A neutral Se vacancy in antifluorite K2Se in Fm-3m (24-atom cell, Se-rich) was studied in PBEsol (remark: doubtful: it includes the strain energy of another functional's geometry), where its formation energy equals 4.6 eV.

A neutral S vacancy (site 3 of 8) in NbW₂MoS₈ in P3m1 (36-atom cell, from the pure elements) was studied in PET-OMat-S (machine-learned potential) (remark: doubtful: it includes the strain energy of another functional's geometry), where its formation energy equals 2.1 eV.

Within MACE-MPA-0 (machine-learned potential), a neutral Al-on-Ta antisite in HfTaAlC in P-3m1 (32-atom cell, from the pure elements) is found to have a formation energy of 1.9 eV.

Within MACE-MPA-0 (machine-learned potential), a neutral Si vacancy in stishovite (SiO₂) (24-atom cell, O-rich) is found to have a formation energy of 5.1 eV.

Within PBEsol, a neutral Ru vacancy in RuCuAl4 in R-3m (24-atom cell, from the pure elements) is found to have a formation energy of 1.5 eV.

A neutral O vacancy (site 8 of 9) in LaYO3 in P3m1 (45-atom cell, from the pure elements) was studied in PBEsol, where its formation energy equals 6.4 eV.

Within vdW-DF-cx, a neutral Se-on-Hg antisite defect in Cd₂HgS₂Se in P3m1 (under +1.6% of biaxial strain in the (0001) plane (on the ordered crystal's own axes), 24-atom cell, from the pure elements) is found to have a formation energy of 1.8 eV.

Within PET-MAD-S 1.6 (machine-learned potential), a neutral Se-on-S antisite defect (next to 3 Cd and 1 Zn) in CdZn₃S₃Se in P3m1 (under +3% of biaxial strain in the (0001) plane (on the ordered crystal's own axes), 32-atom cell, from the pure elements) is found to have a formation energy of 0.3 eV.